First-principles data

Task: estimate the HSE06 result for mercury incorporated on the copper sublattice (Hg_Cu) in Cu1 S3 Sc1 Sn1 [P2₁/m, #11] (1 in 6).
Answer: calculated max. energy gap near EF 0.624 eV and calculated energy of the lowest unoccupied state relative to the highest occupied state 0.000 eV

Q: What does HSE06 give for a neutral gallium-on-indium antisite defect (Ga_In) (site 1 of 2) in ordered In₀.₂₅Ga₀.₃₇₅Al₀.₃₇₅Sb [P1, #1] (32-atom cell)?
A: The calculated max. energy gap near EF is 0.766 eV and the calculated energy of the lowest unoccupied state relative to the highest occupied state is 0.766 eV.